* lithium hexafluoroaluminate (Li3AlF6) in #33: r2SCAN meta-GGA mean Bader charge (Li) 0.92 e, mean Bader charge (Al) 2.64 e, mean Bader charge (F) -0.90 e
* LaCuAl3 in #107: r2SCAN meta-GGA mean Bader charge (La) 1.36 e, mean Bader charge (Cu) -2.20 e, mean Bader charge (Al) 0.28 e
* AgPbRhF6 in #102: r2SCAN meta-GGA mean Bader charge (Ag) 0.83 e, mean Bader charge (Pb) 1.65 e, mean Bader charge (Rh) 1.67 e, mean Bader charge (F) -0.69 e
* Y2MnSnO6 in #146: r2SCAN+U mean Bader charge (Y) 2.24 e, mean Bader charge (Mn) 1.52 e, mean Bader charge (Sn) 2.50 e, mean Bader charge (O) -1.42 e
* NiCuZn in #44: r2SCAN meta-GGA mean Bader charge (Ni) -0.18 e, mean Bader charge (Cu) -0.05 e, mean Bader charge (Zn) 0.24 e
* YFeF6 in #148: r2SCAN+U mean Bader charge (Y) 2.44 e, mean Bader charge (Fe) 2.19 e, mean Bader charge (F) -0.77 e
* PrMo6Se8 in R-3: r2SCAN meta-GGA mean Bader charge (Pr) 1.93 e, mean Bader charge (Mo) 0.82 e, mean Bader charge (Se) -0.86 e
* C4H9CuNO3 in #14: r2SCAN+rVV10 mean Bader charge (N) -1.13 e, mean Bader charge (H) 0.11 e, mean Bader charge (Cu) 1.18 e, mean Bader charge (C) 0.65 e, mean Bader charge (O) -1.22 e
* TbCoSi2 in #63: r2SCAN meta-GGA mean Bader charge (Tb) 1.58 e, mean Bader charge (Co) -0.99 e, mean Bader charge (Si) -0.29 e
* Ir6Zn5Sn in #71: r2SCAN meta-GGA mean Bader charge (Ir) -0.71 e, mean Bader charge (Zn) 0.63 e, mean Bader charge (Sn) 1.11 e
* C16H16O2 in #14: r2SCAN+rVV10 mean Bader charge (C) 0.10 e, mean Bader charge (H) 0.05 e, mean Bader charge (O) -1.18 e
* Tl2CeBiS4 in P2/m: r2SCAN+rVV10 mean Bader charge (Tl) 0.60 e, mean Bader charge (Ce) 1.86 e, mean Bader charge (Bi) 1.35 e, mean Bader charge (S) -1.11 e
* Fe4OF7 in #36: r2SCAN+U mean Bader charge (Fe) 1.70 e, mean Bader charge (O) -1.24 e, mean Bader charge (F) -0.80 e
* La6Pt4Sn in #63: r2SCAN meta-GGA mean Bader charge (La) 1.44 e, mean Bader charge (Pt) -1.70 e, mean Bader charge (Sn) -1.82 e
* Rh2IrZn5 in #139: r2SCAN meta-GGA mean Bader charge (Rh) -0.55 e, mean Bader charge (Ir) -0.89 e, mean Bader charge (Zn) 0.40 e
* VW4Cr in #123: r2SCAN meta-GGA mean Bader charge (V) 0.79 e, mean Bader charge (W) -0.27 e, mean Bader charge (Cr) 0.28 e
* La2Ag2GeSi in #187: r2SCAN meta-GGA mean Bader charge (La) 1.59 e, mean Bader charge (Ag) -0.60 e, mean Bader charge (Ge) -1.02 e, mean Bader charge (Si) -0.98 e
* cubic antiperovskite copper palladium nitride: r2SCAN meta-GGA mean Bader charge (Pd) -0.39 e, mean Bader charge (Cu) 0.55 e, mean Bader charge (N) -1.27 e
* La2Ru5Si4 in #69: r2SCAN meta-GGA mean Bader charge (La) 1.59 e, mean Bader charge (Ru) -1.10 e, mean Bader charge (Si) 0.58 e
* MgTi in Pmmn: r2SCAN meta-GGA mean Bader charge (Ti) -0.71 e
* MgGeWO6 in #163: r2SCAN meta-GGA mean Bader charge (Mg) 1.79 e, mean Bader charge (Ge) 2.55 e, mean Bader charge (W) 3.16 e, mean Bader charge (O) -1.25 e
* Sc2CuAs in #11: r2SCAN meta-GGA mean Bader charge (Sc) 1.53 e, mean Bader charge (Cu) -1.38 e, mean Bader charge (As) -1.68 e
* MoO(P2O7) in #12: r2SCAN+rVV10 mean Bader charge (Mo) 2.95 e, mean Bader charge (P) 3.90 e, mean Bader charge (O) -1.34 e
* C12H12N2O2S2Zn in Fdd2: r2SCAN+rVV10 mean Bader charge (N) -1.32 e, mean Bader charge (H) 0.08 e, mean Bader charge (Zn) 1.12 e, mean Bader charge (C) 0.29 e, mean Bader charge (O) -1.25 e, mean Bader charge (S) -0.24 e